Simulation summary

Task: estimate the r²SCAN result for Ag16Cd8RhSi7O32 [P1] (remark: the magnetic order is undecided).
Answer: maximum atomic magnetic moment μ_max 0.41 Bohr magnetons, μ0M 0.01 T and energy change from FM to the most stable non-FM ordering 0.0 meV per magnetic atom

Task: estimate the r²SCAN result for a (0001)-oriented C14 HfAl2 surface [P6_3/mmc].
Answer: ΔE_ads of undissociated CH4 at the r²SCAN level -0.32 eV